DFT results

We ran DFT (r2SCAN) on Tl2Ba2AgO6 (space group I4/mmm) and found that its formation enthalpy is -1.45 eV atom⁻¹. When hexagonal PtTl (space group P63/mmc, no. 194) is calculated with DFT (r2SCAN), the formation enthalpy is -0.19 eV atom⁻¹. When cubic ZnBe3Te4 (space group P-43m, no. 215) is calculated with DFT (r2SCAN), the formation enthalpy is -0.47 eV atom⁻¹. When monoclinic MgHF (space group C2/m, no. 12) is calculated with hybrid DFT (HSE06), the formation enthalpy is -1.91 eV atom⁻¹. We ran r2SCAN+rVV10 on alpha-HgI2 and found that its formation enthalpy is -0.33 eV atom⁻¹. As measured, it has a formation enthalpy of -105.4 kJ/mol (α (red, tetragonal), 298.15 K). When rhombohedral Na2TlAgF6 (space group R3, no. 146) is calculated with hybrid DFT (HSE06), the formation enthalpy is -2.13 eV atom⁻¹. We ran DFT (r2SCAN) on monoclinic HfSi17N24 (space group Pm, no. 6) and found that its formation enthalpy is -1.27 eV atom⁻¹. When trigonal LiCuZn4 (space group P-3m1, no. 164) is calculated with DFT (r2SCAN), the formation enthalpy is -0.12 eV atom⁻¹. We ran DFT (r2SCAN) on orthorhombic PdGeS3 (space group Cmmm, no. 65) and found that its formation enthalpy is -0.40 eV atom⁻¹. When trigonal Si5H3Cl (space group P3, no. 143) is calculated with HSE06+D3, the formation enthalpy is -0.12 eV atom⁻¹. We ran r2SCAN+rVV10 on monoclinic Rb3BAs2 (space group C2/c, no. 15) and found that its formation enthalpy is -0.50 eV atom⁻¹. When Sn3Mo4Te8Cl6 (space group P312) is calculated with r2SCAN+rVV10, the formation enthalpy is -0.63 eV atom⁻¹. When orthorhombic LuAlC (space group Cmcm, no. 63) is calculated with DFT (r2SCAN), the formation enthalpy is -0.23 eV atom⁻¹. We ran r2SCAN+rVV10 on orthorhombic Ba2BiSb2 (space group Immm, no. 71) and found that its formation enthalpy is -1.02 eV atom⁻¹. When Lu3Ir2Ge3 (space group Cmcm) is calculated with DFT (r2SCAN), the formation enthalpy is -0.98 eV atom⁻¹. We ran r2SCAN+rVV10 on YCu2O4 (space group I41/a) and found that its formation enthalpy is -1.97 eV atom⁻¹. We ran r2SCAN+rVV10 on monoclinic CsS2O3 (space group C2, no. 5) and found that its formation enthalpy is -1.49 eV atom⁻¹. We ran DFT (PBE) on orthorhombic BeW2O7 (space group Pnn2, no. 34) and found that its formation enthalpy is -2.20 eV atom⁻¹. We ran DFT (PBEsol) on Th2AlGe2 (space group P4/mbm) and found that its formation enthalpy is -0.61 eV atom⁻¹. When rhombohedral RaTl2Bi2Se2 (space group R-3m, no. 166) is calculated with r2SCAN+rVV10, the formation enthalpy is -0.80 eV atom⁻¹. When orthorhombic Sr5Ni2Se3 (space group Cmmm, no. 65) is calculated with DFT (r2SCAN), the formation enthalpy is -1.37 eV atom⁻¹. We ran r2SCAN+rVV10 on orthorhombic KCuS (space group Pnma, no. 62) and found that its formation enthalpy is -0.83 eV atom⁻¹. We ran DFT (r2SCAN) on BaCdSb2 (space group I4/mmm) and found that its formation enthalpy is -0.76 eV atom⁻¹. We ran DFT (PBEsol) on cubic CaMgPb2 (space group Fm-3m, no. 225) and found that its formation enthalpy is -0.32 eV atom⁻¹.